Simulation summary

| compound | space group | system | functional | cleavage energy [J m-2] |
|---|---|---|---|---|
| WZnO4 | C2/c | 2D form, 1 layer | DFT (LDA) | 0.4 |
| GeCr2SiTe6 | R3 | 2D form, 2 layers | rVV10 | 0.4 |
| 2H-WSSe | P63mc | 2D form, 2 layers | PBE+D3(BJ) | 0.6 |
| Janus PtSSe | - | 2D form, 2 layers | DFT (LDA) | 0.4 |
| SbGaSe2Te | R3m | 2D form, 2 layers | PBE+D4 | 0.5 |
| GeSb2Te4 | R3m | 2D form, 1 layer | r2SCAN+rVV10 | 0.3 |
| SnSSe | P3m1 | sheet, 2 layers | DFT (LDA) | 0.2 |
| 3R-NbSe2 | - | 2D form, 1 layer | DFT (LDA) | 0.3 |